crystal & space group & functional & magnetic moment [μB per atom] \\
\hline
monoclinic Ba1 Cu1 Ir1 O5 & C2/c, #15 & r²SCAN+U & 0.00 \\